DFT results

formula & symmetry & functional & remark & net spin moment [μ_B/atom] & experiment \\
\hline
Sc$_6$Pa$_2$C$_7$ & No. 225 & r²SCAN & the magnetic order is undecided & 0.13 & - \\
InBi$_{16}$GdAs$_6$Te$_{18}$ & No. 1 & r²SCAN+rVV10 & the magnetic order is undecided & 0.17 & - \\
Ti$_{16}$GdNaGe$_{14}$O$_{48}$ & No. 1 & r²SCAN+U+rVV10 & the magnetic order is undecided & 0.09 & - \\
In$_5$Pd$_5$Ni$_{10}$N$_3$ & No. 123 & r²SCAN & - & 0.00 & - \\
AgLaO$_3$ & No. 57 & r²SCAN & - & 0.00 & - \\
Mo$_2$CaAs$_2$ & No. 187 & r²SCAN & - & 0.00 & - \\
Hf10Ga3PbSnC6 & P3m1 & r²SCAN & - & 0.00 & - \\
β-gallium(III) selenide & - & HSE & - & 0.00 & - \\
HgCd3Se4 & P-43m & r²SCAN+rVV10 & - & 0.00 & - \\
Lu2RuAl & Fm-3m & r²SCAN & - & 0.00 & - \\
Mn$_2$Sb (dimanganese antimonide) & No. 63 & r²SCAN & - & 0.02 & Mn2Sb (P4/nmm): saturation moment per atom 0.624 μB \\
BeTa$_4$Si$_3$As$_4$ & No. 6 & r²SCAN & - & 0.00 & - \\
Y$_{16}$MnGa$_{15}$O$_{48}$ & P1, #1 & r²SCANh & the magnetic order is undecided & 0.05 & - \\
Tl2Sr(SeO4)2 & R-3m & r²SCAN+rVV10 & - & 0.00 & - \\
InIrLa & No. 62 & r²SCAN & - & 0.00 & - \\
Gd2YO3ClF2 & P-3m1 & r²SCAN+rVV10 & - & 0.00 & - \\
Ba$_4$GeO & No. 63 & r²SCAN & the magnetic order is undecided & 0.27 & - \\
In$_2$Mg$_3$Cl$_8$ & No. 164 & r²SCAN+rVV10 & - & 0.00 & - \\
Hf$_2$CN & No. 194 & r²SCAN & - & 0.00 & - \\
Fe$_{12}$SbO$_{32}$P$_7$ & No. 1 & r²SCAN+U & - & 0.00 & - \\
Sr4O3 & R-3m & rev-vdW-DF2 & - & 0.00 & - \\
Ni$_3$Mn & No. 139 & r²SCAN & the magnetic order is undecided & 1.41 & Ni0.75Mn0.25 (Pm-3m): saturation moment per atom 1.02 μB (atomically ordered) \\
OsIr2 & Cmcm & r²SCAN+rVV10 & - & 0.00 & - \\
Sn$_2$TiHf$_2$C$_2$ & No. 166 & r²SCAN & - & 0.00 & - \\